Computed values

At the MACE-MPA-0 (machine-learned potential) level, Sr2CuSO2 [Immm, #71] shows a maximum zone-centre phonon frequency ω_max of the modelled cell of 443.5 cm⁻¹.

According to HSE06, Ca substituting for Cu (site 1 of 2) in Cu3Nb2O8 [P-1] (1 in 6) (remark: not the ground state; doubtful: it includes the strain energy of another functional's geometry) has a ΔE_sub of -4.65 eV.

At the r2SCAN level, neutral In on the Mg site (In_Mg) in MgIn2GeO6 [R3, #146] (40 atoms/cell) shows a mean radial displacement of the defect's first coordination shell (positive outward) of 0.042 Å and a largest host-atom relaxation distance of 0.102 Å.

According to HSE06, neutral Te on the Ag site (Te_Ag) in Ag2HgSnTe4 [I-42m, #121] (pure-element reservoirs, 32-atom supercell) (remark: doubtful: it includes the strain energy of another functional's geometry) has a defect formation enthalpy ΔH_f of 1.97 eV.

At the HSE06 level, CaTi2O4 [Cmcm, #63] shows a density of states N(E) averaged over approximately E_F ± 0.4 eV of 0.060 states/eV per atom.

At the r2SCAN level, a neutral Zn vacancy (5-fold site) in La2AgZn3Ga4 [P-4m2] (30-atom cell) shows a density of states N(E) averaged over approximately E_F ± 0.4 eV of 0.426 states/eV per atom.

According to r²SCAN+rVV10, a N dopant on an O site (N_O) (site 7 of 8) in HfTiGe2O8 [Pm, #6] (site fraction 1/32) has a total magnetization of the cell of 1 Bohr magnetons and a largest on-site spin moment of 0.721 Bohr magnetons.

At the HSEsol level, the (010) surface of Ta4W3 [Cm] (6.4 Å film) (remark: doubtful: it includes the strain energy of another functional's geometry) shows a specific surface energy of 3.86 J m-2.

At the r2SCAN level, a neutral Hf vacancy in HfZr2TaN4 [P3m1] (32-atom cell) shows a mean radial displacement of the defect's first coordination shell (positive outward) of 0.087 Å and a largest host-atom relaxation distance of 0.097 Å.

At the r²SCAN+D3(BJ) level, a two-dimensional crystal of SnGeBi4Te8 [Cm, #8] (1-layer-thick film) shows a cleaving energy of 0.33 J m-2.

At the HSE12s level, a Ba2RuO2Se2(010) slab [C2/m, #12] (4.0 Å thick layer) shows an electron affinity (EA) of 3.01 eV.

At the rVV10 level, a two-dimensional crystal of CuC4N2H4Cl2 [C2/m, #12] (2-layer) shows a hole effective mass (harmonic mean over directions) of 1.692 m_e and a largest on-site spin moment of 0.543 Bohr magnetons.

At the r2SCAN level, a film with its surfaces parallel to the (11-20) planes of hafnium(III) nitride (HfN) (thickness: approx. 8 Å) shows a calculated band-gap energy of 0.00 eV.

According to HSE06, a C dopant on a N site (C_N) (site 2 of 2) in Ga6N2PAs3 [P1, #1] (site fraction 1/4) has a density of states N(E) averaged over approximately E_F ± 0.4 eV of 0.099 states/eV per atom.

According to r²SCAN+SOC, a Zr dopant on a Ti site (Zr_Ti) (next to 9 Pd and 5 Ti) in Ti3Pd5 [P4/mmm, #123] (site fraction 1/12) has a density of states N(E) averaged over approximately E_F ± 0.4 eV of 0.679 states/eV per atom.

At the HSE06 level, a Rb dopant on a Ba site (Rb_Ba) in barium yttrium oxide (BaY2O4) [Fd-3m, #227] (site fraction 1/8) (remark: doubtful: the run may have ended in a false, metastable or unconverged electronic or spin state) shows a calculated width of the largest electronic gap close to E_F of 4.838 eV and a calculated HOMO-LUMO gap of 0.000 eV.